PET-MAD-S 1.6 (machine-learned potential) run on ZnGeTe₂ [R3̄m, #166] finished: min. optical phonon freq. at Γ (imag. as negative) = -57.98 cm-1
rVV10 run on GeIn₃SbSe₇ [P3m1, #156] finished: min. optical phonon freq. at Γ (imag. as negative) = -71.94 cm-1
SevenNet-l3i5 (machine-learned potential) run on ZrIr₄Ag [F4̄3m, #216] finished: min. optical phonon freq. at Γ (imag. as negative) = 34.00 cm-1
MACE-MPA-0 (machine-learned potential) run on HfZrN₂ [P3̄m1, #164] finished: min. optical phonon freq. at Γ (imag. as negative) = 92.05 cm-1
MACE-MPA-0+D3(BJ) (machine-learned potential) run on SnPtS2Se2 [P2/m] finished: min. optical phonon freq. at Γ (imag. as negative) = 83.23 cm-1
GGA-PBE run on KLaTi₂O₆ [Amm2, #38] finished: min. optical phonon freq. at Γ (imag. as negative) = 58.99 cm-1
GGA-PBEsol run on t-ZrO₂, +3.6% strain along the [110] axis, no transverse cell relaxation finished: min. optical phonon freq. at Γ (imag. as negative) = 46.19 cm-1, mean clamped-ion dielectric constant = 5.617, isotropically averaged refractive index n(λ → ∞) = 2.370; vs measured: ZrO2 (tetragonal, P42/nmc): refractive index = 2.05 (film, visible region, approximate); unstrained ZrO2 (tetragonal, P42/nmc): electronic permittivity = 4.9 (orientation average)
GGA-PBE run on RuSe2 [Pa-3] finished: min. optical phonon freq. at Γ (imag. as negative) = 131.1 cm-1